Computed values

crystal	symmetry	system	functional	remark	VBM depth below vacuum [eV]
TbCsTe4 (001) surface	P4/nbm	-	DFT-r2SCAN	4f levels left out	1.1
ThBa3S7 (100) surface	Imm2	-	r2SCAN+rVV10	-	4.6
Cd(OH)Cl (cadmium hydroxychloride)	P63mc	(10-10) facet	r2SCAN+rVV10	-	7.3
chalcopyrite copper gallium telluride (110) surface	-	-	r2SCAN+rVV10	-	4.9
RaMnS2	Cmcm	(130) surface, no spin	r2SCAN+rVV10	-	3.9
HfNa2Te3 (10-1) surface	C2/m	-	DFT-r2SCAN	-	5.1
InZn2AgSe4 (102) surface	I-42m	-	DFT-r2SCAN	-	5.8
MnLaSrSbO6 (010) surface	Pc	-	DFT-r2SCAN	-	5.1
ordered Hg0.75Zn0.25Se (001) surface	I-42m	-	r2SCAN+rVV10	-	5.5
CdSO4 (cadmium sulfate)	Cmcm	(112) facet	DFT-r2SCAN	-	8.0
Cu2HgGeSe2S2	C2	(100) surface	DFT-r2SCAN	-	5.0
ordered Mg0.5Cd0.25Zn0.25S (102) surface	I-42m	-	DFT-r2SCAN	-	6.5
HgAl2S4	I-4	(100) surface	r2SCAN+rVV10	-	6.7
CdMg2Se3 (010) surface	Cc	-	DFT-r2SCAN	-	6.4
ZnBeO2	I-42d	(102) surface	r2SCAN+rVV10	-	6.7
Hf7ZrO16	P-1	(11-3) surface	DFT-r2SCAN	-	6.8